First-principles data

PBEsol gives randomly placed interstitial C atoms in CoAl in Pm-3m (6.1 per 100 lattice sites, begun with parallel moments) (remark: not fully relaxed) a typical distance from C to the nearest C of 3.60 Å, a typical distance from C to the nearest Al of 2.08 Å, a typical distance from C to the nearest Co of 1.72 Å, a typical distance from Al to the nearest Al of 2.77 Å, a typical distance from Al to the nearest Co of 2.41 Å and a typical distance from Co to the nearest Co of 2.78 Å.